Simulation summary

HSE06+D3(BJ) gives Sb4Se3 [R-3m] (-1% uniaxial strain along [1-100]) an energy difference ΔE with respect to the unstrained lattice of 0.558 meV per atom and a uniaxial stress σ (positive in tension) of -0.620 GPa.